polar orthorhombic ZrO2 (space group Pca2_1) with 9.38% of the cations replaced by Y and 9.38% by V, no applied stress, one quasirandom Zr26Y3V3O64 supercell, lowest-energy route found for polarity inversion of 32 f.u., path unconstrained
functional: DFT-PBEsol
remark: not checked against measurements; the polar phase is strongly distorted; the path passes a structure below both polar states
transition-state energy for polarization switching, relative to the initial polar state: 12.8 meV per formula unit

bare Cu(110), Mo atom (in ClMoO2; bonded to 2 O and Cl, and to 2 Cu of the surface) of the adsorbed product of the step MoO2Cl2 → MoO2Cl* + Cl*, coverage 0.93 per nm²
functional: r2SCAN+rVV10
remark: not fully relaxed in its magnetic state; the product may have lower forms
minimum bond distance r_min(Mo–O): 1.74 Å
largest bonded Mo–O distance: 1.81 Å
molybdenum–chlorine bond length: 2.37 Å
shortest Mo(adsorbate)–Cu(surface) bond length: 2.62 Å
Mo-Cu bond length to surface (max): 2.64 Å
z − z(top heavy atom of the adsorbate-free surface): 1.5 Å

gaseous GaF2I, name: difluoroiodogallium
functional: G0W0@ωB97X-D3(BJ)//ωB97X-D3(BJ)
remark: not checked against measurements
binding energy of occupied level 2, counted from the highest, with levels of like energy grouped: 12.8 eV
binding energy of occupied level 3, counted from the highest, with levels of like energy grouped: 14.6 eV
binding energy of occupied level 4, counted from the highest, with levels of like energy grouped: 15.2 eV
binding energy of occupied level 5, counted from the highest, with levels of like energy grouped: 15.6 eV
binding energy of occupied level 6, counted from the highest, with levels of like energy grouped: 17.3 eV
binding energy of occupied level 7, counted from the highest, with levels of like energy grouped: 22.2 eV

c-boron nitride, (C_B–S_N) defect complex, charge +1, spin 1/2, about C3v symmetry, nucleus: S with 3 B at 1.77 Å and 1 C at 1.99 Å, part of the defect, 1.99 Å from the atom with the most spin
functional: DFT-HSE06
C_Q(³³S): 6.60 MHz
quadrupolar asymmetry parameter η_Q: 0.00
Voronoi spin population of the atom: 0.192 electrons
s-projected spin magnetization within the atom's PAW sphere: 0.030 electrons
p contribution to the site's PAW-sphere spin magnetisation: 0.102 electrons
d-orbital spin population in the atom's PAW sphere: 0.023 electrons